DFT results

crystal	space group	theory	atomic volume [Å³/atom]
KErPo₂	P6₃/mmc, #194	DFT (PBEsol)	37.0
HfNb₂RuN₄	P3m1, #156	PET-OMat-S (machine-learned potential)	11.2